crystal, symmetry, case, functional, remark, result
CaPtH4, -, "(001) film, about 10 Å thick (on the ordered crystal's own axes), with Cl for the outermost H", TM, -, calculated VBM–CBM gap 0.00 eV
In7GaTe2Se6, #6, "neutral Se-site vacancy (site 3 of 6), 32-atom cell, from the pure elements", HSE06+D3(BJ), doubtful: it includes the strain energy of another functional's geometry, formation energy 3.10 eV
Hf3S2Se3Te, Cm, "sheet, 1 layer", optB86b-vdW, -, E_vac − E_CBM 4.99 eV
D022 TiAl3, I4/mmm, "Mn substituting for Ti, 1 in 9", hybrid DFT (HSE06), doubtful, total spin moment per cell 4.041 μB
ScSe (scandium monoselenide), #194, "neutral O in an interstitial position, 36-atom cell, Sc-rich", DFT (LDA), doubtful: it includes the strain energy of another functional's geometry, formation energy -3.32 eV
Cr3N (11-20), #182, 9.2 Å film, DFT (PBEsol), -, DOS within ~0.2 eV of E_F 1.036 states/eV per atom
LaCuIn2, Cmcm, -, PET-OMat-S (machine-learned potential), without LO-TO splitting, ω_max(Γ) 153 cm⁻¹
CaBi2TiO6, #146, -, hybrid DFT (HSE06), -, a 5.782 Å; c 14.67 Å
Mg2FeRh4Ge, #123, "neutral Ge-site vacancy, 32-atom cell, from the pure elements", DFT (PBEsol), -, formation energy 4.13 eV
CaRh2GaSi (100), #107, 4.1 Å film, hybrid DFT (HSE06), -, DOS within ~0.2 eV of E_F 0.624 states/eV per atom
NiAu2Zn3, #123, -, SG4, -, mean atomic volume 14.1 Å^3/atom
VMo2S4, #2, "Cr replacing Mo, 1 in 8", EV93, "doubtful: the cells may differ in a second way, such as a distortion that only some of them made, so their differences needn't come from the stated change", DOS within ~0.4 eV of E_F 0.438 states/eV per atom; maximum site-projected spin moment 1.805 μB
ScI3 (scandium iodide), -, "Lu replacing Sc in a sheet, 1 in 8", DFT (PBEsol), -, substitutional energy -0.28 eV
LiZrNiIn, #216, "Cu replacing Ni, 1 in 8", r²SCAN+rVV10, doubtful, total spin moment per cell 0.333 μB; maximum site-projected spin moment 0.042 μB
Ag5Cu, #164, "Li replacing Cu, 1 in 4", DFT (r2SCAN), -, substitutional energy -0.70 eV
TiNbCAs (11-20), #164, 8.1 Å film, r²SCAN+D3(BJ)-ATM, -, specific surface energy 2.57 J m⁻²
BaSrPt (11-20), #156, 4.4 Å film, hybrid DFT (HSE06), -, E_vac − E_CBM 2.30 eV
CdZn2Se3 (11-20), #156, 8.2 Å film, DFT (LDA), -, E_vac − E_CBM 4.40 eV
Sc3RhNi2, P4/mmm, "(110) surface, 6.6 Å film", DFT (PBEsol), -, calculated VBM–CBM gap 0.00 eV
InSeF, #12, -, PET-MAD-S 1.6+D3(BJ) (machine-learned potential), -, mean atomic volume 21.1 Å^3/atom
MoSi7C8, #156, "Ge replacing Si (site 3 of 7), 14.3% Ge", BEEF-vdW, -, DOS within ~0.4 eV of E_F 0.127 states/eV per atom
Y3GeTe2, P-3m1, -, DFT (PBEsol), -, mean atomic volume 27.1 Å^3/atom
Ti3CAsN, P-3m1, "neutral Ti vacancy (next to 3 C), 48-atom cell", r²SCAN+SOC, -, DOS within ~0.4 eV of E_F 0.367 states/eV per atom
SrMnNiGe2, #119, "neutral Sr self-interstitial, 25-atom cell, from the pure elements", DFT (PBEsol), -, formation energy 4.17 eV
Cu3V2O8, P21/c, "Bi substituting for Cu (site 1 of 2), 1 in 6", DFT (r2SCAN), not the ground state, a 6.349 Å; unit-cell edge length b 8.227 Å; c 6.453 Å; average bond length at the dopant site (4 nearest neighbors) 2.280 Å; volume change per atom 4.340 %
TiCo2NiSi5, #156, "neutral Ni-on-Co antisite (next to 5 Si and 3 Ti), 36-atom cell, from the pure elements", DFT (PBEsol), -, formation energy 0.10 eV
Mg2Cd3Zn3O8, #6, "neutral Mg self-interstitial, 32-atom cell, from the pure elements", DFT (LDA), doubtful: it includes the strain energy of another functional's geometry, formation energy -0.79 eV
Mg3V2O8, Cmce, "In substituting for Mg (site 2 of 2), 1 in 6", r²SCAN+D3(BJ), -, total spin moment per cell 1 μB; maximum site-projected spin moment 0.369 μB
BiSbSi3S9, #173, -, PET-MAD-S 1.6 (machine-learned potential), -, mean atomic volume 26.9 Å^3/atom
ZrTiMoCu, #216, -, DFT (PBEsol), -, DOS within ~0.4 eV of E_F 0.772 states/eV per atom
Ca4SnP (101), #123, 12.3 Å film, r²SCAN+SOC, -, E_vac − E_F 1.99 eV
Sc4Pd2AgIn, #166, "neutral Pd-site vacancy, 32-atom cell, from the pure elements", MACE-MPA-0 (machine-learned potential), -, formation energy 2.43 eV